Simulation summary

[PBEsol] Sn₂GeSi (R3m), biaxial ε_∥ = -3%, (0001) plane: atomic volume = 26.5 Å3/atom
[HSE03] La2Ir2Ag (Immm), on the lattice of La2Ir2Cu: theoretical energy band gap = 0.00 eV
[HISS] Ta-Nb-Au compound Ta₃Nb₅Au₂ (Amm2): N(E) within ~0.2 eV of E_F = 0.712 states/eV per atom
[PBEsol] ZrMo2O8 (C2/c), -1.5% uniaxial strain along [001]: lowest optical phonon frequency at Γ (imaginary shown as negative) = 62.26 cm⁻¹, ε_∞ (isotropic average) = 4.983, isotropically averaged refractive index n(λ → ∞) = 2.232
[PBEsol] K3Sc2AlSb3H3 (R3): elastic stiffness coefficient c33 = 17.60 GPa, elastic stiffness coefficient c44 = 10.49 GPa, Voigt-Reuss-Hill Poisson ratio ν_VRH = 0.334, v_L (polycrystal) = 3.197 km s⁻¹, v_t (polycrystal) = 1.597 km s⁻¹, Debye characteristic temperature from elastic data = 177.1 K
[SCAN+rVV10] Ca₂TiPtO₆ (calcium titanium platinum oxide) (I4/m): formation energy from the elements = -2.71 eV per atom
[r2SCAN] Ag2HgGeTe2Se2 (C2) (remark: doubtful: the gap is so narrow that the bands may be crossed or inverted): theoretical energy band gap = 0.10 eV
[DD-PBE0] MgGa₂TiO₆ (magnesium gallium titanium oxide) (R3), in the MgAl₂TiO₆ lattice: theoretical energy band gap = 5.95 eV
[SevenNet-0 (machine-learned potential)] Mg₂YNbO₆ (magnesium yttrium niobium oxide) (R3): atomic volume = 12.1 Å3/atom
[r2SCAN] CaMo₂O₄ (calcium molybdenum oxide) (I4₁/amd), +3.6% [100] uniaxial strain: atomic volume = 12.2 Å3/atom
[r2SCAN] CsPbTlCl6 (P312), -1% biaxial strain in the (11-20) plane: lattice strain perpendicular to the (112̄0) planes = 1.257 %
[PET-MAD-S 1.6+D3(BJ) (machine-learned potential)] AgCuGa₂Te₃S (Cm): atomic volume = 26.0 Å3/atom